1. a-SiO₂ slab with 4.1 surface OH per nm², reaction O-[C6H12BO2]* + MoO2Cl2 → O-MoOCl2(O[C6H12BO2])* at a full inhibitor layer of pinacolborane (bound by HBpin + H* → BC6H12O2* + H2; 2.8 per nm²), simulation cell cross-section 1.45 nm²: rev-vdW-DF2//r2SCAN+rVV10 (remark: not checked against measurements; an unconfirmed saddle; one patch of a glass that a learned potential made; the reference layer relaxed to a lower form; the slab has a lower form) transition-state energy (relative to the separated reactants) 0.72 eV, activation barrier (from the adsorbed state) 1.10 eV